First-principles data

orthorhombic ZrZnInAl intermetallic (#47), Li_Zn center, substitution level 1/8 by r2SCAN meta-GGA => density of states N(E) averaged over approximately EF ± 0.4 eV 0.270 states/eV per atom
tetragonal Y2IrPt3Al4 intermetallic (#115), In_Al center (site 1 of 3), substitution level 1/16 by DFT (PBEsol) => density of states N(E) averaged over approximately EF ± 0.4 eV 0.536 states/eV per atom
NaCl-type praseodymium monoxide by r2SCAN meta-GGA => density of states N(E) averaged over approximately EF ± 0.4 eV 1.782 states/eV per atom, spin polarization around the Fermi energy 83.13 %, maximum spin magnetic moment on a single atom 2.228 μB
tetragonal Rh2NiAl3 intermetallic (#123) by r2SCAN+rVV10 => density of states N(E) averaged over approximately EF ± 0.4 eV 0.353 states/eV per atom
EuIrAl4Si2 (P4/mmm), Mn substituting for Ir, 1 in 4 by HSE06 hybrid DFT (remark: doubtful: the result may owe much to the strain of another method's geometry) => density of states N(E) averaged over approximately EF ± 0.4 eV 0.208 states/eV per atom, spin polarization around the Fermi energy -4.04 %, total spin moment ms of the cell 30 μB
Mg12RhIn3 (P4/mmm), neutral H interstitial, 32-atom cell by HSE06 hybrid DFT => density of states N(E) averaged over approximately EF ± 0.4 eV 0.358 states/eV per atom
tetragonal Hf6InAl intermetallic (#123) by r2SCAN+SOC => density of states N(E) averaged over approximately EF ± 0.4 eV 0.811 states/eV per atom
Ag4Zn (C2/m), Cu substituting for Zn, 1 in 7 by vdW-DF2 => density of states N(E) averaged over approximately EF ± 0.4 eV 0.264 states/eV per atom
tetragonal Nb14MoIn intermetallic (#123), Va_Nb^{0} center (site 1 of 5), 32-site supercell by HSE06 hybrid DFT => density of states N(E) averaged over approximately EF ± 0.4 eV 0.907 states/eV per atom
Y4Ni2Ru2Ga (Cm) by HSE06 hybrid DFT => density of states N(E) averaged over approximately EF ± 0.4 eV 0.502 states/eV per atom
Ir3Co4 (R3m) by optB88-vdW => density of states N(E) averaged over approximately EF ± 0.4 eV 1.290 states/eV per atom, spin polarization around the Fermi energy -25.18 %, maximum spin magnetic moment on a single atom 1.671 μB
cubic Am4AsP3 (#221) by HSE06 hybrid DFT => density of states N(E) averaged over approximately EF ± 0.4 eV 0.874 states/eV per atom, spin polarization around the Fermi energy 89.54 %, maximum spin magnetic moment on a single atom 5.989 μB
rhombohedral Ru4Ir intermetallic (#166), Pt_Ir center, substitution level 1/7 by BEEF-vdW => density of states N(E) averaged over approximately EF ± 0.4 eV 1.043 states/eV per atom
trigonal TiRhZn intermetallic (#164), Nb_Ti center, substitution level 1/12 by DFT (PBEsol) => density of states N(E) averaged over approximately EF ± 0.4 eV 0.590 states/eV per atom
monoclinic TaNbCr2Mo8 intermetallic (#12) by HSE06 hybrid DFT => density of states N(E) averaged over approximately EF ± 0.4 eV 0.439 states/eV per atom, Voigt–Reuss–Hill shear modulus 118.2 GPa, Young's modulus E in the Hill approximation 308.6 GPa, highest Γ-point phonon frequency of the simulation cell 298.7 1/cm, excess enthalpy over a mechanical mixture of Cmmm NbCrMo4 and Cmmm TaCrMo4 0.003 meV atom⁻¹, Voigt-Reuss-Hill Poisson ratio ν_VRH 0.306
hexagonal CaNi6As4 (calcium nickel arsenide) (#187), Cu_Ni center (11-fold site), substitution level 1/18 by DFT (PBEsol) => density of states N(E) averaged over approximately EF ± 0.4 eV 0.577 states/eV per atom
trigonal Y3PdAg2 intermetallic (#164), Cd_Pd center, substitution level 1/6 by r2SCAN meta-GGA => density of states N(E) averaged over approximately EF ± 0.4 eV 0.644 states/eV per atom
tetragonal Co3Zn intermetallic (#123) by BEEF-vdW => density of states N(E) averaged over approximately EF ± 0.4 eV 1.012 states/eV per atom, spin polarization around the Fermi energy -64.26 %, maximum spin magnetic moment on a single atom 1.666 μB
hexagonal ScHfPt4In2 intermetallic (#187), In_Pt^{0} center (next to 1 Hf, 3 In, 4 Pt and 3 Sc), 32-site supercell by GAM => density of states N(E) averaged over approximately EF ± 0.4 eV 0.487 states/eV per atom
tetragonal CaScSe2 (calcium scandium selenide) (#129), C_i^{0} center, 32-site supercell by DFT (PBEsol) => density of states N(E) averaged over approximately EF ± 0.4 eV 0.315 states/eV per atom
tetragonal La2PdZn4Ga3 intermetallic (#115), Pd_Zn^{0} center (site 3 of 3), 30-site supercell by r2SCAN+SOC => density of states N(E) averaged over approximately EF ± 0.4 eV 0.422 states/eV per atom
monoclinic W3Mo intermetallic (#12) by HSE03 => density of states N(E) averaged over approximately EF ± 0.4 eV 0.396 states/eV per atom
Hf3Si2 (P4/mbm), Cd substituting for Hf (4-fold site), 16.7% Cd by WC => density of states N(E) averaged over approximately EF ± 0.4 eV 0.408 states/eV per atom
hexagonal LaPtAs (lanthanum platinum arsenide) (#194), P_As center, substitution level 1/12 by r2SCAN meta-GGA => density of states N(E) averaged over approximately EF ± 0.4 eV 0.310 states/eV per atom